Calculated properties

1. In3ZnZr12 (No. 123): r2SCAN mean imaginary part of the interband dielectric function from 800 to 2500 nm 50